Computed values

compound & symmetry & method & result \\
\hline
Lu$_2$YLaO$_6$ & Pm & HSE06@PBE & calculated direct gap E$_g$,dir 5.367 eV \\
Pt$_3$FeNi$_4$ & I4/mmm & DFT (r2SCAN) & heat of formation -0.17 eV per atom \\